Computed values

- Rb4TiVF10 (C2/m, monoclinic): DFT-PBEsol volumetric mass density 3.584 g/cm³, mean nearest-neighbor separation 2.145 Å, lattice parameter a 7.471 Å, unit-cell edge length b 11.63 Å, c lattice constant 7.469 Å, interaxial angle β in the conventional cell 115.8 °
- ScTiNi2Pd4 (P-4m2, tetragonal): DFT-r2SCAN volumetric mass density 9.293 g/cm³, mean nearest-neighbor separation 2.674 Å, Pd–neighbour distance averaged over the 12 closest atoms 2.719 Å, Ni–neighbour distance averaged over the 12 closest atoms 2.719 Å
- Ti6Si2CF6 (P-31m, trigonal): r²SCAN+D3(BJ) volumetric mass density 3.769 g/cm³, mean nearest-neighbor separation 2.120 Å, lattice parameter a 5.903 Å, c lattice constant 6.852 Å, C–neighbour distance averaged over the 6 closest atoms 2.068 Å, Si–neighbour distance averaged over the 6 closest atoms 2.499 Å
- Ta2TiVFe2 (C2/m): DFT-r2SCAN volumetric mass density 11.23 g/cm³, mean nearest-neighbor separation 2.536 Å, V–neighbour distance averaged over the 6 closest atoms 2.465 Å, Ti–neighbour distance averaged over the 6 closest atoms 2.467 Å
- Ca2AuP (Cm, monoclinic): DFT-HSE06 volumetric mass density 4.639 g/cm³, mean nearest-neighbor separation 2.926 Å, Ca–neighbour distance averaged over the 6 closest atoms 3.035 Å
- Li3LaAgAu3 (Cm, monoclinic): DFT-PBEsol volumetric mass density 9.695 g/cm³, mean nearest-neighbor separation 2.686 Å, Ag–neighbour distance averaged over the 10 closest atoms 2.817 Å, Au–neighbour distance averaged over the 10 closest atoms 2.872 Å
- Ta3Mo3C4N2 (P2, monoclinic): DFT-r2SCAN volumetric mass density 11.73 g/cm³, mean nearest-neighbor separation 2.201 Å, lattice parameter a 4.099 Å, unit-cell edge length b 5.095 Å, c lattice constant 6.411 Å, interaxial angle β in the conventional cell 106.6 °
- Zr2Ti3Al3 (F222): DFT-r2SCAN volumetric mass density 4.710 g/cm³, mean nearest-neighbor separation 2.885 Å, lattice parameter a 5.923 Å, unit-cell edge length b 8.193 Å, c lattice constant 11.83 Å, Ti–neighbour distance averaged over the 12 closest atoms 2.930 Å
- BaSr5Au4Zn4As8 (C2/m, monoclinic): DFT-PBEsol volumetric mass density 7.076 g/cm³, mean nearest-neighbor separation 2.720 Å, lattice parameter a 32.23 Å, unit-cell edge length b 4.389 Å, c lattice constant 7.594 Å, interaxial angle β in the conventional cell 103.6 °
- EuMg2SiGe (Cmcm, orthorhombic): DFT-PBEsol volumetric mass density 4.710 g/cm³, mean nearest-neighbor separation 2.705 Å, lattice parameter a 6.107 Å, unit-cell edge length b 11.38 Å, c lattice constant 6.111 Å, Ge–neighbour distance averaged over the 5 closest atoms 2.662 Å
- HfZrTiNi4P4 (Pm): DFT-r2SCAN volumetric mass density 7.280 g/cm³, mean nearest-neighbor separation 2.353 Å, lattice parameter a 6.109 Å, unit-cell edge length b 3.635 Å, c lattice constant 6.947 Å, interaxial angle β in the conventional cell 90.57 °
- SrIn (C2/m, monoclinic): DFT-r2SCAN volumetric mass density 4.594 g/cm³, mean nearest-neighbor separation 3.193 Å, In–neighbour distance averaged over the 3 closest atoms 3.104 Å
- Al6AsN5 (P31m, trigonal): DFT-r2SCAN volumetric mass density 3.573 g/cm³, mean nearest-neighbor separation 1.936 Å, lattice parameter a 5.634 Å, c lattice constant 5.188 Å, N–neighbour distance averaged over the 4 closest atoms 1.921 Å, As–neighbour distance averaged over the 4 closest atoms 2.360 Å
- Cu8Pt3 (C2/m, monoclinic): DFT-r2SCAN volumetric mass density 13.04 g/cm³, mean nearest-neighbor separation 2.591 Å, lattice parameter a 8.204 Å, unit-cell edge length b 3.718 Å, c lattice constant 9.482 Å, interaxial angle β in the conventional cell 105.6 °
- Ag2Fe2Rh8Al3Ga (I4/mmm, tetragonal): DFT-PBEsol volumetric mass density 9.863 g/cm³, mean nearest-neighbor separation 2.584 Å, lattice parameter a 5.953 Å, c lattice constant 12.37 Å, Al–neighbour distance averaged over the 8 closest atoms 2.631 Å, Ga–neighbour distance averaged over the 8 closest atoms 2.557 Å
- FeSbTe (Pnma, orthorhombic): DFT-PBEsol (remark: not the ground state) volumetric mass density 6.266 g/cm³, mean nearest-neighbor separation 2.453 Å, lattice parameter a 12.99 Å, unit-cell edge length b 4.365 Å, c lattice constant 5.704 Å, Fe–neighbour distance averaged over the 4 closest atoms 2.480 Å [experiment: FeSbTe (arsenopyrite type, P21/c): density 7.97 g/cm³ (298 K, X-ray density)]